Calculated properties

Compound & Symmetry & Case & Functional & Remark & Result \\
\hline
CSi$_5$ & P2/m, monoclinic & neutral V$_\text{Si}$ defect (site 3 of 5), supercell size: 24 atoms & HSE & - & near-Fermi-level density of states (DOS, window half-width ≈ 0.4 eV) 0.129 states/eV per atom \\
FeCo3Ni3 & P63/m & - & SevenNet-0 (machine-learned potential) & - & ΔH$_f$ 0.0 eV/atom \\
Ga$_3$LaZn (0 0 1) surface & P2$_1$/m, monoclinic & film 22.8 angstroms in thickness & GGA-PBEsol & - & mean nearest-neighbour distance 2.629 Å; slab thickness between the outermost nuclei 21.22 Å; separation of the closest pair of atoms 2.440 Å \\
VPt3Te8 & P-3m1 & neutral Pt vacancy (site 2 of 2), 36-atom cell & HSE06+D3(BJ) & - & net spin magnetisation per cell 5.473 Bohr magnetons; maximum spin magnetic moment on a single atom 2.138 Bohr magnetons \\
ordered Zr$_{0.25}$Ti$_{0.75}$Se$_2$ & - & isolated sheet & r²SCAN & - & E$_{vac}$ − E$_{CBM}$ 5.5 eV \\
C$_2$UW & Pnma, orthorhombic & - & PBEsol+SOC & - & near-Fermi-level density of states (DOS, window half-width ≈ 0.4 eV) 0.960 states/eV per atom \\
Ir3Co4Pt & P4mm & (110) surface, 3.7 Å film & GGA-PBEsol & - & magnetization M 1.0 μB per atom \\
MgLa2GeO6 & R-3 & Sb substituting for Mg, 1 in 7 & r²SCAN & - & unit-cell parameter a 5.614 Å; c 13.28 Å; average nearest-neighbor distance at the 6-coordinate dopant site 2.285 Å; ΔV$_{atom}$/V$_{atom}$ 2.977 % \\
Bi$_2$GeSe$_5$Sn (0 1 0) surface & Cm, monoclinic & film 11.6 angstroms in thickness & DFT-LDA & - & VBM depth below vacuum 4.9 eV \\
Au$_8$Pd (1 1 0) surface & I4/mmm, tetragonal & film 6.1 angstroms in thickness & GGA-PBEsol & - & surface energy γ 1.2 J m⁻² \\
TiPdGe & P-62m & Cd substituting for Ge (next to 6 Pd and 3 Ti), 1 in 9 & GGA-PBEsol & doubtful: the average over energy may be far from the value at the Fermi level itself, and can even change the other way & near-Fermi-level density of states (DOS, window half-width ≈ 0.4 eV) 0.678 states/eV per atom \\
AlNi$_6$Ti$_5$ & Immm, orthorhombic & - & GGA-PBEsol & - & near-Fermi-level density of states (DOS, window half-width ≈ 0.4 eV) 1.097 states/eV per atom \\
strontium carbonate (1 1 0) surface & Ama2, orthorhombic & film 8.0 angstroms in thickness & HISS & - & theoretical bandgap energy 6.2 eV \\
FeOPdTe (1 0 1) surface & P4/nmm, tetragonal & film 7.0 angstroms in thickness & HISS & - & theoretical bandgap energy 0.0 eV \\
zinc-blende GaP & F-43m & Pt substituting for Ga, 1 in 27 & r²SCAN & doubtful: the moment doesn't fit the electron count, so bands are partly filled on this k-mesh & net spin magnetisation per cell 1.25 Bohr magnetons; maximum spin magnetic moment on a single atom 0.283 Bohr magnetons \\
D019 Ir$_3$W & - & neutral N$_\text{i}$ defect, supercell size: 24 atoms & r²SCAN & - & largest host-atom relaxation distance 0.153 Å \\
Ba$_2$BiCaO$_6$ & R$\bar{3}$, rhombohedral & neutral V$_\text{Ba}$ defect, supercell size: 30 atoms & HSE & - & near-Fermi-level density of states (DOS, window half-width ≈ 0.4 eV) 0.750 states/eV per atom \\
BPt$_2$ & P6$_3$/mmc, hexagonal & Mg$_\text{Pt}$ defect, substituted fraction x = 1/16 & r²SCAN & - & unit-cell parameter a 2.953 Å; c 10.27 Å; average nearest-neighbor distance at the 3-coordinate dopant site 2.533 Å; ΔV$_{atom}$/V$_{atom}$ 1.099 % \\
Ba$_2$CuZn & R3m, rhombohedral & - & vdW-DF & - & near-Fermi-level density of states (DOS, window half-width ≈ 0.2 eV) 0.763 states/eV per atom; ⟨v$_F$⟩ 4.179 10⁵ m/s \\
NiSn$_4$ & P4/nbm, tetragonal & - & GGA-PBEsol & - & theoretical bandgap energy 0.0 eV \\
AgHfS$_4$Y & Imma, orthorhombic & Ta$_\text{Hf}$ defect, 12.5% Ta doping & GGA-PBEsol & doubtful & net spin magnetisation per cell 0.116 Bohr magnetons; maximum spin magnetic moment on a single atom 0.041 Bohr magnetons \\
O$_8$Ti$_2$VW (1 0 0) surface & Cmmm, orthorhombic & film 9.8 angstroms in thickness & HSE & not the ground state & maximum spin magnetic moment on a single atom 2.064 Bohr magnetons \\
Sc5Pd4Ge6 & C2/m & neutral Sc vacancy (13-fold site), 30-atom cell & GGA-PBEsol & - & near-Fermi-level density of states (DOS, window half-width ≈ 0.4 eV) 0.430 states/eV per atom \\
Ge$_2$Si & C222$_1$, orthorhombic & neutral Ge$_\text{i}$ defect, supercell size: 24 atoms & GFN1-xTB (tight binding) & - & theoretical electronic gap between occupied and empty levels 0.000 eV \\